DFT results

1. Na2ZrWCl6 (P-3m1, trigonal): HSE06@PBE calculated band gap E_g 0.8 eV
2. HZO (HfZrO4) (P-4m2, tetragonal), strained +3.38% in shear between [110] and [001]: GGA-PBE calculated band gap E_g 4.3 eV
3. NbTiSi2 (Cmmm), on the lattice of HfTiSi2: GGA-PBEsol calculated band gap E_g 0.0 eV
4. La5LuO9 (R3): HSE calculated band gap E_g 5.4 eV
5. KLiTa2O6 (R3, rhombohedral): LDA calculated band gap E_g 2.6 eV
6. bismuth sulfide (Bi2S3), 2D sheet, +1.5% uniaxial strain along the shortest lattice vector: HSE06@PBE calculated band gap E_g 1.6 eV
7. wurtzite aluminum nitride, +1% biaxial strain parallel to (0001): GLLB-SC calculated band gap E_g 6.0 eV; vs experimental value: unstrained AlN (wurtzite, P63mc): band gap 6.2 eV (298 K)
8. GeSi3C6 (Cm), -1% biaxial strain in the (001) plane: GFN1-xTB (tight binding) (remark: doubtful: it relaxed to a cell whose proportions differ from the given one's by over 8%) calculated band gap E_g 0.0 eV
9. FePtB (Ima2, orthorhombic), keeping the FeNiB lattice: GGA-PBEsol calculated band gap E_g 0.0 eV
10. BaFCl (P4/nmm, tetragonal), -1.5% (100) biaxial strain, out-of-plane dimension fixed: GGA-PBEsol calculated band gap E_g 5.2 eV
11. Sc4InN5 (C2/m): GGA-PBEsol calculated band gap E_g 0.7 eV
12. 3R-indium monoselenide, 3 GPa: HSE06@PBE calculated band gap E_g 1.1 eV; vs experimental value: InSe (rhombohedral, R3m) at ambient pressure: band gap 1.32 eV (indirect)
13. HfZrS2Se2, 2D sheet: GGA-PBE calculated band gap E_g 0.5 eV
14. Se (P3121): HSE calculated band gap E_g 1.1 eV; vs experimental value: band gap 1.79 eV (hexagonal, polycrystal, 298 K, indirect, from fit to absorption edge, photovoltaic absorption edge)
15. Ge4SSeTe2, 2D sheet, both in-plane lattice constants changed by +3.2%: HSE06@PBE (remark: doubtful: the step to a band edge, which was taken from another method's bands, may not hold here) calculated band gap E_g 1.2 eV
16. Ge5Si (I-4m2, tetragonal): GGA-PBE (remark: doubtful: the gap is so narrow that the bands may be crossed or inverted) calculated band gap E_g 0.1 eV
17. HfZrN (Cmmm, orthorhombic), under uniaxial strain of +2% in the [010] direction: r²SCAN calculated band gap E_g 0.0 eV
18. monoclinic cadmium orthotellurate, +2% (001) biaxial strain, out-of-plane dimension fixed: GGA-PBEsol calculated band gap E_g 0.4 eV
19. Ca2BiTaO6 (I4/m, tetragonal), 2.5 GPa: HSE06@PBE calculated band gap E_g 3.7 eV
20. Al4SbP3 (P-43m), +2% uniaxial strain along [001], other dimensions held: GW (G₀W₀@PBE) calculated band gap E_g 1.2 eV
21. CrCl6 (Im-3m, cubic), keeping the MoCl6 lattice: r2SCAN+rVV10 calculated band gap E_g 0.0 eV
22. TiYSc2O6 (R32, rhombohedral), 5 GPa: GGA-PBE calculated band gap E_g 0.0 eV
23. NbW2Ge3Si3 (I4mm), -2% biaxial strain in the (100) plane: GGA-PBEsol calculated band gap E_g 0.0 eV
24. Zr2CN (R-3m, rhombohedral), +2% biaxial strain parallel to (0001): r²SCAN calculated band gap E_g 0.0 eV